Computed values

orthorhombic Ag3AsSe4 in #31 | r2SCAN+rVV10 and r2SCAN | electron Frohlich coupling 0.206 | electron polaron binding 3.2 meV | electron polaron mass 0.14 m_e | hole Frohlich coupling 0.605 | hole polaron binding 9.3 meV | hole polaron mass 1.1 m_e
hexagonal Sc2(HPO3)3 in #176 | DFT (r2SCAN) | electron Frohlich coupling 4.54 | electron polaron binding 377 meV | mean longitudinal polar phonon 78 meV
zircon-type YAsO4 | DFT (r2SCAN) | electron Frohlich coupling 2.00 | electron polaron binding 134 meV | electron polaron mass 0.71 m_e | hole Frohlich coupling 5.59 | mean longitudinal polar phonon 65 meV
tetragonal KNaSmNbO5 in #129 | DFT (r2SCAN) | electron Frohlich coupling 3.49 | electron polaron binding 190 meV | electron polaron mass 1.8 m_e | hole Frohlich coupling 5.87 | mean longitudinal polar phonon 52 meV